Simulation summary

Pa2HfSiN2 (I4_1/amd), temperature: 300 by r2SCAN => r2SCAN BTE 4ph share of heat-carrying phonon scattering at T = 300 K 9.2 %, phonon MFP at 50% of cumulative κ_L at 300 K from the Boltzmann transport equation with r2SCAN 104.2 nm